Calculated properties

r2SCAN gives GeZrTi2O8 [P422] a theoretical E$_{g}$^dir of 0.986 eV.

r2SCAN+D3(BJ)-ATM gives 27H-SiC (-0.5% biaxial strain in the (0001) plane) a theoretical E$_{g}$^dir of 3.495 eV. In the lab, unstrained SiC (cubic, F-43m) shows a smallest direct gap of 6.0 eV (300 K).